{"compound": "amorphous Ta2O5", "system": "one H2O molecule, at one cell's lowest site, centred 2.08 Å from the nearest atom of the undisturbed glass, closest contact H to O 1.52 Å", "method": "r2SCAN+rVV10", "remark": "not checked against measurements; a learned potential made the glass; for the intact gas, which may also react with the glass", "gas insertion energy E_ins (w.r.t. the free gas, negative for binding) [eV]": -1.32, "ΔZPE of dissolution [eV]": 0.10}
{"compound": "molybdenum interstitial in amorphous HfSiO4", "system": "in charge state +2, EF = (E_VBM + E_CBM)/2, averaged over the most favourable site per cell", "method": "PBEsol on r2SCAN geometries", "remark": "not checked against measurements; a learned potential made the glass", "solution energy relative to bulk Mo [eV]": 2.90, "solution energy relative to a free molybdenum atom [eV]": -4.21}
{"compound": "interstitial Co atom in amorphous hydrogenated silicon carbonitride, a-SiCN:H, containing 39 at.% H", "system": "in charge state +2, EF = (E_VBM + E_CBM)/2, averaged over the most favourable site per cell", "method": "PBEsol on r2SCAN geometries", "remark": "not checked against measurements; the glass is a bond-switching model; the glass settled further in some cells", "solution energy relative to bulk Co [eV]": 4.52, "solution energy relative to a free cobalt atom [eV]": -1.30}
{"compound": "titanium silicide (Ti5Si3)", "space_group": "P63/mcm", "system": "Al_Ti, energetically preferred site among the inequivalent ones", "method": "optB86b-vdW on r2SCAN geometries", "remark": "not checked against measurements", "heat of solution of aluminum (references: bulk Al and bulk Ti) [eV]": 1.20}
{"compound": "Si4O5N2 in non-crystalline form", "system": "one Kr atom, lowest-energy site in one cell, centered 2.68 Å from the nearest atom of the pristine glass, shortest contact Kr–O 2.88 Å", "method": "PBE0-D3(BJ) on r2SCAN+rVV10 geometries", "remark": "not checked against measurements; a learned potential made the glass", "gas insertion energy E_ins (w.r.t. the free gas, negative for binding) [eV]": 0.15}
{"compound": "an extra Rh atom in amorphous Ta36Si14N50", "system": "relaxed from the largest voids, mean over sites", "method": "r2SCAN meta-GGA", "remark": "not checked against measurements; a learned potential made the glass; the glass settled further at some sites", "solution energy relative to bulk Rh [eV]": -0.17}
{"compound": "single Mo impurity in porous organosilicate glass (SiCOH) with methyl groups numbering two-thirds of the Si atoms", "system": "for q = 0, averaged over cells with only the lowest-energy site of each counted", "method": "HSE06 on r2SCAN geometries", "remark": "not checked against measurements; the glass is a bond-switching model", "solution energy relative to a free molybdenum atom [eV]": -0.64}
{"compound": "tantalum nitride (TaN)", "space_group": "P-6m2", "system": "oxygen trapped by the nitrogen vacancy, O coordinated by 6 Ta and 8 N, vacancy formation energy included, O from H2O releasing H2, removed N referenced to elemental N", "method": "r2SCAN+rVV10 on rescaled r2SCAN geometries", "remark": "not checked against measurements", "E_sol (no ZPE) [eV]": 1.81, "solution energy including r2SCAN zero-point energy [eV]": 1.59}
{"compound": "intermetallic NiAl", "space_group": "Pm-3m", "system": "Ta_Al", "method": "optB86b-vdW on r2SCAN geometries", "remark": "not checked against measurements", "heat of solution of tantalum (references: bulk Ta and bulk Al) [eV]": 1.30}
{"compound": "Ti", "space_group": "P63/mmc", "system": "Al on Ti's site", "method": "RPBE on r2SCAN geometries", "remark": "not checked against measurements", "solution energy of Al relative to bulk Al [eV]": -0.87}
{"compound": "intermetallic RuAl", "space_group": "Pm-3m", "system": "sulfur trapped by the ruthenium vacancy, S coordinated by 7 Ru and 4 Al, one Al displaced from its site onto the Ru sublattice, vacancy formation energy included, S from H2S with H2 as by-product, removed Ru referenced to elemental Ru", "method": "r2SCAN+rVV10 on rescaled r2SCAN geometries", "remark": "not checked against measurements", "E_sol (no ZPE) [eV]": 1.28, "solution energy including r2SCAN zero-point energy [eV]": 1.19}
{"compound": "tungsten carbide (WC)", "space_group": "P-6m2", "system": "H_i, ground-state configuration, H adjacent to 3 W and 6 C, H2 gas as the H reservoir", "method": "RPBE on rescaled r2SCAN geometries", "remark": "not checked against measurements", "E_sol (no ZPE) [eV]": 0.82, "solution energy including r2SCAN zero-point energy [eV]": 0.97}